First-principles data

Crystal; Space group; Case; Functional; Result
Cr3FeSi4; R3; +3.6% biaxial strain in the (0001) plane; RPBE; net magnetic moment 0.40 μB per atom
ordered Hf0.8Zr0.2N; R-3m; -; DFT-PBEsol; formation energy -1.96 eV per atom